Simulation summary

| formula | symmetry | method | result |
|---|---|---|---|
| CuO₃Si | No. 51 | r2SCAN+rVV10 | mass density 4.14 g cm⁻³; energy above the convex hull of competing phases 56 meV atom⁻¹; cohesive energy Ec 5.60 eV/atom |
| KNaO | P4/nmm | DFT (r2SCAN) | mass density 2.67 g cm⁻³; cohesive energy Ec 2.85 eV/atom |